Simulation summary

According to r2SCAN, tetragonal intermetallic WFe3Pd4 (I4/mmm) has a volume of 14.0 Å³/atom.

At the r2SCAN level, hexagonal intermetallic Co3Rh (P6_3/mmc) shows a volume of 11.6 Å³/atom.

According to r²SCAN+rVV10, orthorhombic chromium ruthenium antimonide (Cr2RuSb6) (Pmn2_1) has a volume of 22.4 Å³/atom.

At the r2SCAN level, tetragonal copper zinc oxide (Cu2Zn3O4) (I-42m) shows a volume of 12.1 Å³/atom.

According to r2SCAN, La3AgO5 (Pbcm) has a volume of 18.9 Å³/atom.

At the r²SCAN+rVV10 level, monoclinic aluminum telluride (C2/m) shows a volume of 33.2 Å³/atom.

At the r2SCAN level, rhombohedral niobium dioxyfluoride (R-3m) shows a volume of 17.8 Å³/atom.

At the r2SCAN level, BaSrCu2S3 (P21) shows a volume of 22.7 Å³/atom.

According to r2SCAN, PdGa2O3 (P21/m) has a volume of 11.5 Å³/atom.

According to r²SCAN+rVV10, cubic lithium vanadium sulfide (LiV2S4) (F-43m) has a volume of 17.4 Å³/atom.

At the r2SCAN level, FeGaGe2 (P-3m1) shows a volume of 16.8 Å³/atom.

At the r²SCAN+U level, orthorhombic silver titanium oxide (AgTiO2) (Cmc2_1) shows a volume of 12.6 Å³/atom.

According to r²SCAN+rVV10, monoclinic copper hafnium tantalum telluride (CuHfTaTe5) (P2_1/m) (NM calculation) has a volume of 27.8 Å³/atom.

According to r²SCAN+U+rVV10, Cs4AgCu(HF2)F7 (Pmmm) has a volume of 19.6 Å³/atom.

According to r²SCAN+U, NiGaO3 (Imma) has a volume of 10.1 Å³/atom.

According to r²SCAN+rVV10, cubic As8Ga6GeHg (F-43m) has a volume of 23.3 Å³/atom.

At the r²SCAN+rVV10 level, monoclinic platinum tin oxide (PtSnO4) (P2/m) (NM calculation) shows a volume of 11.4 Å³/atom.

At the r2SCAN level, monoclinic FNbO (P2/m) shows a volume of 15.4 Å³/atom.

At the r2SCAN level, tetragonal As4Ba2BeMn2Ni4Si (I4/mmm) shows a volume of 18.0 Å³/atom.

According to r²SCAN+rVV10, triclinic Ag2Cu2O5Se (P-1) has a volume of 12.8 Å³/atom.

According to r2SCAN, MgCrSi (P4/nmm) has a volume of 16.6 Å³/atom.

At the r²SCAN+rVV10 level, orthorhombic molybdenum phosphide (Mo5P3) (Amm2) shows a volume of 14.7 Å³/atom.

At the r²SCAN+U level, tetragonal titanium iridium fluoride (TiIrF5) (P4/mmm) shows a volume of 16.1 Å³/atom.

According to r²SCAN+rVV10, tetragonal bismuth copper oxide (BiCu4O4) (P4/nmm) has a volume of 14.1 Å³/atom.